DFT results

At the r2SCAN+rVV10 level, a C atom (in CH3In; bonded to 3 H and In) of reacted InMe3 (split into CH3In (on Si) and 2 × CH3 (on Si)) on bare Si(111), with adatoms and rest atoms (2×2) (coverage 0.65 per nm²) (remark: the real surface's full reconstruction is left out; other products may be lower) shows a d(C–H) of 1.09 Å, a d(C–In) of 2.17 Å and a height above the topmost non-hydrogen atom of the adsorbate-free surface of 2.5 Å.
At the r2SCAN+rVV10 level, a C atom (in CHO; bonded to H and O, and to N of the surface) of reacted CO (turned into CH2NO (with NH2 from the slab, on Si)) on (101) surface of α-cristobalite SiO2 with NH2 at a coverage of 4.9 nm⁻² (coverage 0.61 per nm²) (remark: one of several forms of this termination; the surface is metastable, as it has a lower form; other products may be lower) shows a d(C–H) of 1.10 Å, a d(C–O) of 1.34 Å, a bond length between adsorbate C and surface N of 1.26 Å and a height above the topmost non-hydrogen atom of the adsorbate-free surface of 0.9 Å.